DFT results

Calculations on electron carriers in Y6Ca2BaO12 [#174] with HSE06 + spin-orbit coupling yield a Seebeck coefficient at room temperature and a carrier concentration of 1e+18 cm⁻³ of -538 μV/K, a Seebeck coefficient at room temperature and a carrier concentration of 1e+19 cm⁻³ of -343 μV/K, a Seebeck coefficient at room temperature and a carrier concentration of 1e+20 cm⁻³ of -166 μV/K and a Seebeck coefficient at room temperature and a carrier concentration of 1e+21 cm⁻³ of -12 μV/K. With r2SCAN, we obtain for Ag2MgSnS4 [P-42m] a total (electronic + ionic) dielectric constant of 8.5. With HSE06 + spin-orbit coupling, we obtain for holes in InAlSe2 [C2/c] a Seebeck coefficient at room temperature and a carrier concentration of 1e+18 cm⁻³ of 442 μV/K, a Seebeck coefficient at room temperature and a carrier concentration of 1e+19 cm⁻³ of 249 μV/K, a Seebeck coefficient at room temperature and a carrier concentration of 1e+20 cm⁻³ of 92 μV/K and a Seebeck coefficient at room temperature and a carrier concentration of 1e+21 cm⁻³ of 29 μV/K. Calculations on MgCr2O4 [Cmcm] (at 300 K) with r²SCAN+U yield a phonon frequency at 50% of cumulative κ_lat (grain size 100 nm) of 148 1/cm and a phonon frequency at 90% of cumulative κ_lat (grain size 100 nm) of 333 1/cm. With r2SCAN, we obtain for Al8SbAs7 [F-43m] a high-frequency dielectric constant ε∞ of 8.53, an ionic contribution to the dielectric constant of 1.95, a n of 2.92, a birefringence Δn of 0.000, a normal-incidence reflectivity from ε∞ of 0.240 and an αel of 64.7 Å³ per formula unit. With r2SCAN, we obtain for CaSnO3 [R-3] a Δa/a (%) per 1% ΔV/V of 0.24 and a per cent change in c-axis length for a unit-cell volume change of 1 per cent of 0.51. Calculations on electron carriers in Ag2SrS2 [#164] with r²SCAN + spin-orbit coupling yield a Seebeck coefficient at 600 K and a carrier concentration of 1e+18 cm⁻³ of -382 μV/K, a Seebeck coefficient at 600 K and a carrier concentration of 1e+19 cm⁻³ of -195 μV/K and a Seebeck coefficient at 600 K and a carrier concentration of 1e+20 cm⁻³ of -65 μV/K. Calculations on Ba4RhSbO8 [Cmmm] with HSE06 + spin-orbit coupling yield an undoped electrical conductivity over relaxation time at 900 K of 0.00015 ×10¹⁸ per Ω m s.